DFT (r2SCAN) gives monoclinic Mg2Ta2O7 in No. 12 (uniaxial strain ∥ [100]: -0.5%) a maximum first-shell bond length around magnesium of 2.268 Å and a mean transverse normal strain of 0.234 %.
DFT (r2SCAN) predicts that monoclinic Mg2Hf2Pt4SbAs3 in No. 5 (biaxial ε∥ = -2.4%, (001) plane) has a maximum first-shell bond length around magnesium of 3.100 Å and a strain perpendicular to the (001) plane of 2.289 %.
DFT (r2SCAN) predicts that orthorhombic Ba2MgBi2 in No. 36 (uniaxial strain ∥ [010]: -0.8%) has a maximum first-shell bond length around magnesium of 3.139 Å and a mean transverse normal strain of 0.255 %.
DFT (PBEsol) gives monoclinic Mg2Zn2SiGeO8 in No. 8 (under 12 GPa pressure) a maximum first-shell bond length around magnesium of 2.146 Å and a volume change of -12.63 %.
DFT (r2SCAN) gives orthorhombic Mg2Hf2SbAs in No. 63 a maximum first-shell bond length around magnesium of 3.258 Å.
DFT (r2SCAN) gives BaMg2Si2O7 in C2/c (+4.5% biaxial strain in the (001) plane) a maximum first-shell bond length around magnesium of 2.667 Å and a strain perpendicular to the (001) plane of -2.888 %.
hybrid DFT (HSE06) predicts that monoclinic Mg3P2 in No. 12 (biaxial ε∥ = -1.6%, (001) plane) has a maximum first-shell bond length around magnesium of 3.039 Å and a strain perpendicular to the (001) plane of 0.862 %.
DFT (r2SCAN) predicts that monoclinic Mg3Al2SiO8 in No. 8 (biaxial ε∥ = -0.5%, (010) plane) has a maximum first-shell bond length around magnesium of 2.028 Å and a strain perpendicular to the (010) plane of 0.393 %.
DFT (r2SCAN) predicts that orthorhombic MgLaLuO4 in No. 39 has a maximum first-shell bond length around magnesium of 2.062 Å.
DFT (r2SCAN) gives orthorhombic MgTi2O4 in No. 63 (biaxial ε∥ = -3%, (001) plane) a maximum first-shell bond length around magnesium of 2.148 Å and a strain perpendicular to the (001) plane of 2.180 %.
DFT (r2SCAN) predicts that orthorhombic Mg3Pt3Zn2 in No. 71 has a maximum first-shell bond length around magnesium of 2.910 Å.
hybrid DFT (HSE06) predicts that orthorhombic MgCd2Hg2Te5 in No. 44 (biaxial ε∥ = +1.5%, (001) plane) has a maximum first-shell bond length around magnesium of 2.810 Å and a strain perpendicular to the (001) plane of -2.005 %.